[r2SCAN] TiNbC in P3m1: energy of formation = -0.67 eV per atom
[r2SCAN] Ru₂CuAl in I4̄m2: energy of formation = -0.11 eV per atom
[PBEsol] NaAu₂Sb in Fm3̄m: energy of formation = -0.16 eV per atom
[PBEsol] Cu3LaAl2O6 in C2/m: energy of formation = -2.09 eV per atom
[r2SCAN] TiGa₃ in P4/mmm: energy of formation = -0.13 eV per atom
[rSCAN] LaPdPb₂ in P4/mmm (remark: doubtful: it includes the strain energy of another functional's geometry): energy of formation = -0.49 eV per atom
[LDA] ScInAlN₃ in P3m1: energy of formation = -1.22 eV per atom
[PBEsol] TiAl in P6̄m2: energy of formation = -0.26 eV per atom [experimental value: TiAl (P4/mmm): formation enthalpy = -0.39 eV/atom]
[PBE] half-Heusler TiNiGe in F-43m: energy of formation = -0.69 eV per atom
[PBEsol] ZnO in F-43m: energy of formation = -1.48 eV per atom [experimental value: ZnO (zincite, P63mc): formation enthalpy = -348.28 kJ/mol (298 K)]
[PBE+D3(BJ)] LiAu₅ in F4̄3m (remark: doubtful: it includes the strain energy of another functional's geometry): energy of formation = -0.08 eV per atom
[PET-OMAD-S (machine-learned potential)] TaNbP₂ in P4/mmm: energy of formation = -0.59 eV per atom